Simulation summary

Crystal  Symmetry  System  Functional  Intraband plasma energy ħω_p [eV]
PtGe2  Pnnm  wavelength: 633, thickness: 10  r2SCAN, from the optical spectrum  4.27
orthorhombic SrLaZn10  Pmmm  -  r2SCAN, from the optical spectrum  4.71
monoclinic Pt5B2  C2/c  wavelength: 633, thickness: 10  PBEsol, from the optical spectrum  5.00
BiCo2O6  P-31m  wavelength: 633, thickness: 10  r2SCAN, from the optical spectrum  2.13
tetragonal Sc2ZrCd  P4/mmm  -  r2SCAN, from the optical spectrum  3.29
Fe5Ni3  Cmmm  -  r2SCAN, from the optical spectrum  6.24
trigonal Au2Cd3  P-3m1  wavelength: 248, thickness: 10  r2SCAN, from the optical spectrum  7.45
rhombohedral PtAu2Sn4  R-3m  -  r2SCAN+rVV10, from the optical spectrum  6.32